First-principles data

When the F_O-V_O complex in tetragonal ZrSiO4 [No. 141] (charge -2, spin 1/2, about Cs symmetry, nucleus: Si with 2 O at 1.73 Å and 1 Zr at 2.52 Å, 2.52 Å from the atom with the most spin) is calculated with hybrid DFT (HSE06), the net spin on the atom (in its Voronoi cell) is 0.176 electrons, the net s spin on the atom (in its PAW sphere) is -0.008 electrons, the net p spin on the atom (in its PAW sphere) is 0.027 electrons and the net d spin on the atom (in its PAW sphere) is 0.017 electrons.

When the aqueous-phase oxidation of In(OH)2(H2O)-AsH2 (a cluster representing InAs) at the In-As bond by the HO2⁻ ion (3 further explicit waters, etchant at 1 mol/L, a second alternative to the lowest path found, multistep oxidation) is calculated with ωB97M-V/SMD//B3LYP-D4 (remark: this method missed its lab check; probably too high, as this functional overestimates saddles with a long O-O bond; the metal has fewer neighbors than in many solids, so may react far more easily than its film; the metal may hold too few waters; ωB97M-V's barriers on metals are below measured ones), the Gibbs energy barrier at 25 °C (largest rise from the reactants or any minimum reached first) is 121.5 kJ/mol.

We ran DD-RSH-CAM on Bi on In's site in InAlP2 [P-4m2] and found that its distance from the Bi atom to its nearest neighbour, P (charge +2) is 2.58 Å, its displacement of the Bi atom from the lattice site (charge +2) is 0.02 Å, its distance from the Bi atom to its nearest neighbour, P (charge +1) is 2.66 Å, its displacement of the Bi atom from the lattice site (charge +1) is 0.01 Å, its distance from the Bi atom to its nearest neighbour, P (charge 0) is 2.72 Å and its displacement of the Bi atom from the lattice site (charge 0) is 0.01 Å.

When the C_O-Sn_Hf complex in baddeleyite-type HfO2 (O site, CN = 4 (Hf), d_avg = 2.20 Å, M = 1 μB (q = -1), 0 μB (q = -2)) is calculated with DD-r2SCAN (remark: one charge is never the lowest (negative U); the host also self-traps holes; from an extrapolated curve; such barriers missed their lab check, and real ones can be far lower), the classical capture barrier from the configuration-coordinate curves (hole capture at charge -2) is 1.74 eV.

When CH2CCHCCH* → CH2CCH* + CHC* on Al-terminated NiAl(100) is calculated with RPBE//rev-vdW-DF2 (remark: not checked against measurements), the reaction energy (each species adsorbed separately) is -0.10 eV.

We ran r2SCAN on HSE06 geometries on the Cd_Ga-Zn_Ga complex in GaN (charge 0, spin 1, about C1 symmetry, nucleus: Ga with 4 N at 1.93 to 1.95 Å, 4.8 Å from the atom with the most spin) (remark: the isotropic part lacks core polarization; in a test radical the isotropic part was over 25% off the all-electron value) and found that its isotropic ⁶⁹Ga hyperfine coupling a is -33.1 MHz and its axial ⁶⁹Ga hyperfine coupling b (A∥ = a + 2b) is 0.72 MHz.

We ran HSE06 on r2SCAN geometries on a Zn atom (bonded to 5 O; 3.22 Å from the defect) at interstitial H (charge +1; as a hydroxyl; nearest metals In at 2.5 Å, Zn at 2.5 Å, Zn at 2.6 Å, Zn at 2.8 Å and Zn at 2.8 Å) in a-InZnO (In:Zn = 1:5) (remark: such values missed their lab check; a learned potential made the glass; includes a lasting rearrangement of the glass; the sign means little, as η is near 1) and found that its quadrupole coupling C_Q of ⁶⁷Zn is -7.1 MHz.

When an ordered monolayer of the phosphonic acid C18H39O3P (R-PO(OH)2 → RPO3H* + H*, R = octadecyl, H* on a surface anion) on bare hexagonal La2O3(0001) (3.74 molecules per nm², 2 per cell) is calculated with rev-vdW-DF2 (remark: not checked against measurements; protons moved, so the layer isn't quite the equation's product; includes a rearrangement of the surface), the reaction energy per molecule (from the uncoated surface and the gas, negative if favourable) is -4.86 eV and the reaction energy per area (from the uncoated surface and the gas, negative if favourable) is -18.2 eV/nm².

When vacancy-mediated vanadium diffusion in trigonal Ta2N [No. 162] (substituting for Ta, as a complex with a vacant Ta site) is calculated with PBEsol on r2SCAN geometries (remark: the same calculation in r2SCAN missed its lab check), the activation energy of diffusion at a fixed vacancy concentration is 3.39 eV.

We ran HSE06 on r2SCAN+rVV10 geometries on monolayer PtS2 on a polar monolayer of CuGaP2Se6 (√3×√3 on 1×1 cells, rotated by 30°, the polar layer strained to fit, the polar layer's dipole away from PtS2, which lies on its side without the Cu) (remark: not checked against measurements; the polarity is only the starting one, as the polar layer doesn't keep both) and found that its computed band gap is 1.4 eV.

We ran r2SCAN molecular dynamics on the recoil ejection of AlO from the surface of clean Al(111) + 3.6 O/nm² (outward-normal kick to the whole AlO group incl. shared ligands, 6 Al-Al, 1 Al-O and 2 O-Al bonds to the surface, Al 0.61 Å below the highest atom, 0.83 nm² cell, 0 K, single trajectory at 12.33 eV recoil) and found that its kinetic energy of the AlO along the normal (at 175.65 fs) is 1.05 eV.

We ran DD-r2SCAN on Rh_Sn in rutile SnO2 (spin-polarized, total moment 1 μB at charge state 0 and 0 μB at charge state -1) and found that its mass-weighted displacement ΔQ between the charge states (0/-1) is 0.99 amu^½ Å and its largest displacement of an atom between the charge states (0/-1) is 0.08 Å.

We ran LAK on r2SCAN geometries on P-4m2 Si3Ge with 1.9×10²⁰ N atoms/cm³ occupying 0.521% of the Si positions (ordered alloy, neutral dopants repeated periodically, site with 4 Si neighbors, r2SCAN lattice constants of the undoped host, site symmetry m (Cs), SOC neglected) (remark: not checked against measurements) and found that its shift of the valence band edge on doping (aligned at the host's cores) is 0.000 eV, its spectral weight kept by the valence band edge is 91 %, its share of the valence band edge on N is 0.5 %, its spin splitting of the valence band edge (minority minus majority) is -0.013 eV, its shift of the conduction band edge on doping (aligned at the host's cores) is 0.005 eV and its spectral weight kept by the conduction band edge is 99 %.

We ran BEEF-vdW on rev-vdW-DF2 geometries on an ordered monolayer of the carboxylic acid C11H5F17O2 (R-COOH → RCOO* + H*, R = 1H,1H,2H,2H-perfluorodecyl, H* on a surface anion) on clean (1-102) facet of α-phase Al2O3 (2.05 molecules/nm², 1 per cell) (remark: not checked against measurements) and found that its reaction energy per molecule (from the uncoated surface and the gas, negative if favourable) is -3.30 eV.

When Pd_B in zinc blende BP [No. 216] is calculated with DFT (r2SCAN) (remark: the spin is unsure), the unpaired electrons (charge +2) is 1, the unpaired electrons (charge +1) is 0.0, the unpaired electrons (charge 0) is 1, the unpaired electrons (charge -1) is 0.0, the local moment on the Pd atom (charge +2, in its PAW sphere) is 0.23 μB and the local moment on the Pd atom (charge 0, in its PAW sphere) is 0.24 μB.

When the reaction SiH3CH3* → CH3* + SiH3* on Si-terminated TaSi2(10-12) precovered with 7.9 CH3O per nm² (1.53 nm² cell) is calculated with r2SCAN+rVV10//rev-vdW-DF2 (remark: the same calculation in rev-vdW-DF2 missed its lab check on clean surfaces' barriers; the layer has a lower arrangement that the search missed; the barrier may be too high, as the path starts above the reactants' lowest state; the surface itself rearranges; counts from the reactant's rearranged layer; the top may be too high, as its layer is in a higher form than the reactant's; the search may have missed a lower arrangement of the layer; may include a further rebuilding of the surface), the energy of the transition state relative to the gas-phase reactant is 3.34 eV.